Within r2SCAN-L, a neutral Rh vacancy (10-fold site) in HfRhSn (space group P-62c) (36-atom cell) is found to have an electronic density of states near the Fermi level (within about 0.4 eV) of 0.361 states/eV per atom.